Computed values

## 5-layer stack of WSe2 in AbA BcB AbA BaB CbC stacking, stacking order: bottom → top, anions: uppercase
rev-vdW-DF2 with spin-orbit coupling results
remark: not checked against measurements
mean electrostatic potential at layer 2's atoms minus layer 1's (from the bottom): -40.2 mV
mean electrostatic potential at layer 3's atoms minus layer 2's (from the bottom): 49.6 mV
mean electrostatic potential at layer 4's atoms minus layer 3's (from the bottom): 1.8 mV
mean electrostatic potential at layer 5's atoms minus layer 4's (from the bottom): 41.7 mV

## 6-layer stack of BN in Ab Bc Ca Ab Bc Ca stacking, stacking order: bottom → top, anions: uppercase
rev-vdW-DF2 with spin-orbit coupling results
remark: not checked against measurements
mean electrostatic potential at layer 2's atoms minus layer 1's (from the bottom): 163.0 mV
mean electrostatic potential at layer 3's atoms minus layer 2's (from the bottom): 143.3 mV
mean electrostatic potential at layer 4's atoms minus layer 3's (from the bottom): 141.8 mV
mean electrostatic potential at layer 5's atoms minus layer 4's (from the bottom): 140.0 mV
mean electrostatic potential at layer 6's atoms minus layer 5's (from the bottom): 107.9 mV

## 5-layer stack of MoS2 in AbA CaC AcA BaB AbA stacking, stacking order: bottom → top, anions: uppercase
HSE06 on r²SCAN+rVV10 geometries results
remark: not checked against measurements
mean electrostatic potential at layer 2's atoms minus layer 1's (from the bottom): 56.3 mV
mean electrostatic potential at layer 3's atoms minus layer 2's (from the bottom): 0.9 mV
mean electrostatic potential at layer 4's atoms minus layer 3's (from the bottom): 51.0 mV
mean electrostatic potential at layer 5's atoms minus layer 4's (from the bottom): -6.8 mV

## a 4-layer stack of WS2 in AbA CaC AbA BcB stacking, sites lettered from the bottom, anions in capitals
rev-vdW-DF2 results
remark: not checked against measurements
mean electrostatic potential at layer 2's atoms minus layer 1's (from the bottom): 68.4 mV
mean electrostatic potential at layer 3's atoms minus layer 2's (from the bottom): -60.8 mV
mean electrostatic potential at layer 4's atoms minus layer 3's (from the bottom): -68.8 mV